{"compound": "NaBaHfBiO6", "space_group": "F-43m, No. 216", "method": "HSE06@PBE", "calculated smallest valence-to-conduction band gap at the same k-point [eV]": 3.239}
{"compound": "hexagonal Ge2Bi2Te5", "space_group": "P-3m1", "system": "-1.5% biaxial strain in the (0001) plane, other dimensions held", "method": "rev-vdW-DF2", "calculated smallest valence-to-conduction band gap at the same k-point [eV]": 0.537}
{"compound": "Ti2Si2N4SO", "space_group": "Cm, No. 8", "system": "biaxially strained by -1.5% in the (001) plane", "method": "DFT-LDA", "calculated smallest valence-to-conduction band gap at the same k-point [eV]": 2.015}
{"compound": "K2TaSbO6", "space_group": "P4/mmm, No. 123", "method": "HSE06@PBE", "calculated smallest valence-to-conduction band gap at the same k-point [eV]": 2.608}
{"compound": "Sn3GeO4", "space_group": "C2/m, No. 12", "method": "DFT-LDA", "calculated smallest valence-to-conduction band gap at the same k-point [eV]": 1.892}
{"compound": "YInAlN3", "space_group": "Imm2, No. 44", "method": "HSE06@PBE", "calculated smallest valence-to-conduction band gap at the same k-point [eV]": 2.253}
{"compound": "Mg2CdZnO4", "space_group": "P4/mmm, No. 123", "method": "r2SCAN meta-GGA", "calculated smallest valence-to-conduction band gap at the same k-point [eV]": 2.977}
{"compound": "HfZrO4", "space_group": "Pc, No. 7", "method": "HSE06@PBE", "calculated smallest valence-to-conduction band gap at the same k-point [eV]": 6.251}